Simulation summary

Compound & Symmetry & Method & Result & measured \\
\hline
orthorhombic Ti-W compound Ti3W13 & Amm2, orthorhombic & r²SCAN & ρ_calc 16.61 g/cc; formation energy with respect to competing phases 29 meV per atom; atomisation energy per atom 7.41 eV/atom; electronic DOS g(E_F) 0.56 per eV per atom & - \\
cubic titanium zinc oxide Ti3Zn2O & P4_132, cubic & r²SCAN & atomic volume 13.1 A^3/atom & - \\
CaCr2O4 & Pnma & r²SCAN & ρ_calc 4.84 g/cc; formation energy with respect to competing phases -68 meV per atom; atomisation energy per atom 5.64 eV/atom & density 4.87 g/cm³ (β) \\
Na3BiMg2O6 & C2/m & HSE & calculated lowest direct bandgap 3.81 eV & - \\